With r2SCAN+rVV10, we obtain for TlGaSe [C2/m] (spin polarization neglected) a calculated energy band gap of 0.00 eV. With r2SCAN+U, we obtain for Cu2NiF8 [Pbcn] a shear modulus G of 52 GPa and an E of 131 GPa. With r2SCAN+rVV10, we obtain for YPtTiTe5 [C2/m] a mean atomic volume of 28.1 Å^3/atom. With r2SCAN, we obtain for LuPtIn [P-62m] a mean atomic volume of 20.8 Å^3/atom.